| Crystal | Symmetry | System | Theory | Remark | Result |
|---|---|---|---|---|---|
| 3C-SiC (space group F-43m) doped with 1.5×10²¹ cm⁻³ S occupying 3.12% of the C sites | - | periodic array of neutral dopants, at the undoped r2SCAN lattice, no spin-orbit coupling | TASK on r2SCAN geometries | not checked against measurements; the mass is rough, as the band is strongly mixed | zone-folding-corrected Fermi velocity ratio vF(doped)/vF(undoped band) 1 |
| Nb3Al | No. 223 | random vacancies on the Al sublattice, 6.2 per 100 lattice sites, or 25% of the Al sites | r2SCAN on PBEsol geometries | the lattice partly rebuilt itself on relaxing; not fully relaxed | DOS at EF 1.0 states/(eV atom) |
| α-Al2O3 | No. 167 | vacancy–germanium complex (V_O–Ge_Al), net spin 0 μB at charge -1 and 1 μB at charge -2 | HISS | one vibration describes it poorly; such values missed their lab check | Huang-Rhys parameter for charge state -1, from the relaxed geometry of charge state -2 46; effective mode energy in charge state -1, one-dimensional -1/-2 configuration coordinate 26 meV; Huang-Rhys parameter for charge state -2, from the relaxed geometry of charge state -1 78; effective mode energy in charge state -2, one-dimensional -1/-2 configuration coordinate 27 meV |
| Nb2N | No. 162 | Cl bound to the Nb vacancy, Cl next to 5 Nb and 4 N, including the vacancy's formation, Cl taken from HCl with release of H2, removed Nb referred to the pure element | r2SCAN+rVV10 on rescaled r2SCAN geometries | not checked against measurements | E_sol (no ZPE) 3.68 eV; dissolution energy with r2SCAN zero-point correction 3.67 eV |
| the gas-phase dissociative ionization e⁻ + MgCp(SiH3) → Mg(SiH3) + Cp⁺ + 2 e⁻ | - | - | CCSD(T)//ωB97X-D3(BJ) | not checked against measurements | Eth (thermochemical, 0 K) 12.15 eV |
| beta-Si3N4 | - | titanium–silicon complex (Ti_Si–Si_N), charge 0, spin 1/2, on the N site with 3 Si at a mean 1.73 Å, about Cs symmetry, nucleus: Ti with 4 N at 2.15 to 2.52 Å and 1 Si at 2.32 Å, part of the defect and with the most spin | PBEsol on HSE06 geometries | transition-metal guests' couplings missed their lab check; the orbital term is left out, and may be large | A_dip(⁴⁷Ti) (A∥ = A_iso + 2A_dip) 10.7 MHz |
| ZrSiO4 | I41/amd | F on O's site next to F on O's site, charge +1, spin 1/2, about C2 symmetry, nucleus: O with 1 Si at 1.63 Å and 2 Zr at 2.13 to 2.26 Å, 4.35 Å from the atom with the most spin, mean of 2 alike | r2SCAN on HSE06 geometries | this charge is never the stable one | eQV_zz/h at the ¹⁷O nucleus -2.56 MHz; net unpaired spin inside the atomic Voronoi polyhedron 0.001 electrons |
| hexagonal La2O3(0001), originally bare, after O-to-F substitution of 1.7 O per nm² at 2 F per replaced O | - | 1.20 nm² cell | r2SCAN+rVV10 | - | mean net atomic charge (Bader) of added F with 2 La neighbors -0.81 e; mean F-La bond length for added F bonded to 2 La 2.411 Å |
| bare ruthenium (0001) substrate | - | band of the bend of CH bonded to two C and two Ru (mixed with the bend of CH bonded to two C and Ru; the highest in wavenumber of 3 such; one mode per cell) at the reacting site after the step RuCp2 → C10H9Ru* + H* (RuCp2 dissociates at a C-H bond of a ring), 1.0 nm² cell | GGA-PBEsol | not checked against measurements; the product may have lower forms | IR intensity per cell from the dynamic dipole normal to the surface 0.0 km/mol |
| cassiterite (SnO2) | - | iron at an interstitial site, charge +2, 4 unpaired electrons, no free-carrier scattering, averaged over directions | HSE06 (partly with r2SCAN force constants) + T-matrix and Boltzmann transport | the same calculation in r2SCAN missed its lab check on dopants that give free carriers; the defect's scattering is probably a little low; leaves out scattering by the defect's spin or reorientation | κ_lat(300 K) at a defect concentration of 1×10¹⁷ cm⁻³ 47.7 W m⁻¹ K⁻¹; lattice thermal conductivity at 300 K for a defect concentration of 1 × 10¹⁸ cm⁻³ 47.4 W m⁻¹ K⁻¹; phononic thermal conductivity at 300 K with 1 × 10¹⁹ defects per cubic centimetre 44.6 W m⁻¹ K⁻¹; lattice thermal conductivity at 300 K for a defect concentration of 1 × 10²⁰ cm⁻³ 31.6 W m⁻¹ K⁻¹; 300 K lattice thermal conductivity at a defect density of 1E21 cm-3 14.1 W m⁻¹ K⁻¹ |
| Ir(cyclo[C(CHCH3)CHCHCHCH]) adsorbed on Ir(111) precovered with 3.9 N per nm² | - | 1.03 nm² cell | rev-vdW-DF2 | - | shortest bond from adsorbate Ir to surface Ir 2.49 Å; d(C_ads–Ir_surf), shortest 2.22 Å; longest carbon-carbon bond length in the adsorbate 1.53 Å; maximum Ir-C bond length within the adsorbate 2.24 Å |
| amorphous In-Ga mixed oxide with a molar In-to-Ga ratio of 1:2 | - | In atom (bonded to 6 O at 2.10 to 2.48 Å), defect-free, quenched sample 7 | r²SCAN | such values missed their lab check, which had only other elements; a learned potential made the glass | ¹¹⁵In NQCC (C_Q) 340 MHz; asymmetry parameter of the nuclear quadrupole interaction 0.26 |
| C | No. 227 | carbon–germanium complex (C_i–Ge_C), charge +1, spin 1/2, about C1 symmetry, nucleus: C with 3 C at 1.30 to 1.44 Å, part of the defect and with the most spin | DD-PBE0 on HSE06 geometries | - | carbon-13 contact hyperfine coupling 92.9 MHz; ¹³C anisotropic hyperfine parameter b (A∥ = a + 2b) 57.5 MHz; net unpaired spin inside the atomic Voronoi polyhedron 0.476 electrons |
| Ta2N | No. 164 | freestanding [10-10]-oriented nanowire, 0.44 nm in diameter,, 6 atoms per repeat, as Ta4N2 | r²SCAN | this method missed its lab check on elements' work functions; magnetic here, unlike the bulk, perhaps spuriously; counted from a Fermi level inside its gap | workfunction ϕ 3.23 eV |
| interstitial fluorine in amorphous indium gallium zinc oxide (In:Ga:Zn = 1:4:1) | - | at a site where it rests at charge -1 as a fluoride ion, with F bonded to Ga at 1.90 Å, In at 2.19 Å, Fermi level at the conduction band minimum, against ½F2 | r²SCAN | a learned potential made the glass; not checked against measurements; one site in one model; includes a lasting rearrangement of the glass | E_f (q = -1) -3.83 eV |
| (001) CuCl2 | - | top Cu atom (originally bonded to 4 Cl) carrying 2 CNCH3, 1.67 nm² cell | r2SCAN+rVV10 | a lower magnetic state may exist; a state may be metastable; another spin state is close in energy | QTAIM charge of the Cu atom 1.00 e; combined Bader charge of the ligands 0.30 e; Cu atom outward displacement 2.48 Å; length of the shortest bond between Cu and a surface atom 2.34 Å; number of remaining Cu–surface bonds 3 |
| reaction of the F⁻ anion with the silicon nitride model compound SiF3-N(SiH3)2 to break the Si–N bond under aqueous conditions | - | 1 further explicit water, etchant at 1 mol/L, an alternative to the lowest path found, associative path | LC-ωPBE-D3(BJ)/SMD//B3LYP-D4 | this method missed its lab check; rough, as a constrained structure stands in for a saddle; with so few waters the barrier may be far off; ωB97M-V's Si-N barriers are far below those from measured etch rates | Δ‡G at 25 °C (greatest increase from the reactants or any preceding local minimum) 70.1 kJ mol⁻¹ |
| reaction NiCp(NO)* + H* → Ni(NO)* + CpH* on Al-terminated Ni2Al3(10-11) | - | - | harmonic transition-state theory on rev-vdW-DF2 | this method missed its lab check on barriers; probably too high; only an estimate, as no saddle converged | log10(kf/s⁻¹) at 200 °C, per site at unit coverages -8.4; log10(kf/s⁻¹) at 300 °C, per site at unit coverages -4.5; log10(kf/s⁻¹) at 400 °C, per site at unit coverages -1.7 |
| pristine monoclinic HfO2(-111) | - | Ti atom (in I3Ti; bonded to 3 I, and to 2 O of the surface) of reacted TiI4 (split into I3Ti (on Hf and O) and I (on Hf)), coverage 0.76 per nm² | r2SCAN+rVV10 | other products may be lower | min. Ti-I bond distance 2.64 Å; largest bonded Ti–I distance 2.93 Å; length of the shortest bond from titanium to surface oxygen 1.76 Å; maximum Ti–O bond distance to the substrate 1.85 Å; height h above the top non-H atom of the adsorbate-free slab 1.3 Å |
| InAs (F-43m) at a substitutional Hg doping level of 5.6×10²⁰ cm⁻³ (In-site dopant fraction x = 3.12%) | - | periodic array of neutral dopants, at the undoped r2SCAN+rVV10 lattice, no spin-orbit coupling | LAK on r2SCAN geometries | not checked against measurements | rms hole–defect scattering matrix element of the dopant multiplied by supercell volume Ω, for q = 0.52 Å⁻¹ at 0.24 eV from the valence band maximum 87 eV Å³ |
| diamond cubic Si | - | vanadium at an interstitial site neighboring substitutional gold, charge 0, spin 1, about C3v symmetry, nucleus: Au with 4 Si at 2.34 to 2.44 Å and 1 V at 2.58 Å, part of the defect, 2.58 Å from the atom with the most spin | HSE06 | transition-metal guests' couplings missed their lab check | isotropic HFCC of gold-197 -18.1 MHz; gold-197 anisotropic hf parameter b (A∥ = a + 2b) -2.10 MHz |
| aqueous Si-Ge scission with HF as the etching species (Si(OH)3-Ge(SiH3)3 cluster for SiGe) | - | 3 further explicit waters, etchant at 1 mol/L, associative path | PBE0-D3(BJ)/SMD//B3LYP-D4 | this method missed its lab check; the change with temperature is unreliable; ωB97M-V's barriers for Ge and SiGe are far above those from measured etch rates | log10 of the pseudo-first-order Eyring rate constant per bond in s⁻¹ at 80 °C and 1 mol/L etchant 2.9 |
| amorphous In-Zn mixed oxide with a molar In-to-Zn ratio of 1:2 | - | Zn atom (bonded to 4 O; 3.68 Å from the defect) at an O vacancy with one H 2.9 Å away (charge -1; as H on metal; the missing O was bonded to 1 In and 3 Zn; the metals nearest to the vacant site are Zn at 1.5 Å, Zn at 1.6 Å, Zn at 1.9 Å, In at 2.7 Å and In at 2.9 Å) | HSE06 on r2SCAN geometries | such values missed their lab check; a learned potential made the glass; metals trap two of the electrons, and in HSE06 such forms are almost never as stable as charge +1; the sign means little, as η is near 1 | ⁶⁷Zn NQCC (C_Q) -17.5 MHz |
| Nb5B6 | Cmmm | with the a axis shorter than b | GGA-PBEsol | - | lattice parameter a 3.1403 Å; cell length b 22.6864 Å; lattice constant c 3.2821 Å |
| aqueous conversion of [Fe(C5H11NO2S)(OH)(H2O)4]²⁺ (octahedral, sextet, ligand bound by 1 carboxyl O, protonated at amine N) to [Fe(C5H11NO2S)(OH)(H2O)3]²⁺ (octahedral, sextet, ligand bound by 1 carboxyl O and 1 thioether S, protonated at amine N) | - | balanced by liquid water; ligand, in any protonation state: L-methioninate | PBE0-D3(BJ)/SMD//B3LYP-D4 with no outer waters | not checked against measurements | standard Gibbs free energy change at 25 °C -1.8 kJ mol⁻¹ |
| Pca2₁ ZrO2:N (3.12% anion-site substitution, 1.56% of O sites vacant for charge compensation) | - | (111) film at +2% biaxial strain, Zr32O61N2 cell, uniform polarization reversal with the polar and spacer layers swapping roles | LDA | not checked against measurements | polarization switching barrier 38.2 meV per formula unit; energy difference between the reversed and initial states at fixed dopant positions 29.6 meV per formula unit; switched charge density along c divided by two (Ps) 48.0 μC/cm2 |
| anatase (TiO2) | - | substitutional chromium impurity at the titanium site, net spin 1 μB at charge +1 and 2 μB at charge 0 | HISS | this method missed its lab check | E(+1/0) - E_VBM 1.27 eV; donor ionization energy (+1/0) 3.20 eV |
| V_Si(H)_4 complex in the near-interface region of HfO2 on Si(001) | - | 3.1 Å into the Si from interface 1, the upper (001) face of Si against HfO2 | TASK | one site in one model; its depth differs with its charge; the same calculation in HSE06 missed its lab check | +2/+1 CTL with respect to the VBM of Si 0.07 eV; +1/0 CTL with respect to the VBM of Si 0.11 eV |
| adsorbate-free Ta(110) surface | - | ordered monolayer of the phosphonic acid C4H11O3P (R-PO(OH)2 → RPO3* + H2, R = butyl), 5.21 molecules per nm², 2 per cell | optB88-vdW on rev-vdW-DF2 geometries | not checked against measurements | per-molecule reaction energy ΔEr (from the uncoated surface and gaseous reactant, ΔEr < 0 favorable) -4.03 eV |
| OH-terminated α-cristobalite SiO2(101) bearing 4.9 single Si–OH groups per square nanometer | - | Cl atom (bonded to Al; accepting 2 H bonds from O) of intact adsorbed AlEt2Cl, coverage 0.61 per nm² | r2SCAN ΔSCF on r2SCAN+rVV10 geometries | not checked against measurements | core-level Cl 2p3/2 binding-energy shift (relative to Cl bonded to Al in gaseous AlEt2Cl) -0.66 eV; initial-state part of the Cl 2p3/2 shift (relative to Cl bonded to Al in gaseous AlEt2Cl) 0.09 eV; final-state (screening) part of the Cl 2p3/2 shift (relative to Cl bonded to Al in gaseous AlEt2Cl) -0.75 eV |
| CH2CHCCH adsorbed on Si/Ti-terminated Ti5Si3(0001) | - | - | RPBE//rev-vdW-DF2 | the same calculation in rev-vdW-DF2 missed its lab check; the program warned about an electronic state | adsorption energy E_ads (negative = bound) -3.41 eV; formation energy relative to CH4(g) and H2(g) 3.71 eV |
| baddeleyite (ZrO2) | - | tantalum–calcium complex (Ta_Zr–Ca_Zr), charge -1 | r²SCAN | - | O QTAIM charge (single atom, 3.0 Å from the defect centre, higher-valued of 2 site types there) -1.28 e; net Bader charge of one oxygen atom located 3.1 Å from the centre of the defect -1.29 e; net Bader charge of one oxygen atom located 3.2 Å from the centre of the defect -1.33 e; net Bader charge of one oxygen atom located 3.6 Å from the centre of the defect -1.33 e; net Bader charge of one oxygen atom located 3.9 Å from the centre of the defect -1.35 e; net Bader charge of one oxygen atom located 4.1 Å from the centre of the defect -1.35 e |